DFT results

formula	case	functional	remark	result
low-cristobalite SiO2(101) carrying 4.9 single (Q³) SiOH groups per 100 Å²	reaction O-Al(iBu)2* → O-AlH(iBu)* + Me2C=CH2 (β-hydride elimination; following O-H* + Al(iBu)3 → O-Al(iBu)2* + isobutane; the grafted Al is bonded to one O and one OH of the surface), 1.63 nm² cell	r²SCAN+rVV10	not checked against measurements; a higher saddle may lie on the way	activation energy E_a 1.71 eV; reverse activation energy relative to the adsorbed products 0.51 eV
H-saturated Si(100)-(2×1) dimer surface, one H per dimer atom	reaction Si-H* + V(NMe2)4 → Si-V(NMe2)3* + HNMe2 (ligand exchange on a hydrogen-ended surface), 1.18 nm² cell	rev-vdW-DF2//r²SCAN+rVV10	not checked against measurements; a lower path may exist	activation barrier relative to the adsorbed state 0.70 eV; relative energy of the transition state (zero = separated reactants) 0.09 eV; reverse activation energy from the adsorbed products 0.19 eV; overall barrier height, largest energy difference between any state and a later, higher one, counting desorption 0.70 eV